orthorhombic YCo₃P₂(0 0 1) (Pmmn), Y termination above 2 Co by r2SCAN -> E_vac − EF 3.07 eV
tetragonal Sc₅Ir₄Si₁₀(2 1 0) (P4/mbm), half a plane of Si termination above Ir (out of ScIr₂), Si, ScSi, ScSi, half a plane of Si and Si by r2SCAN -> E_vac − EF 4.73 eV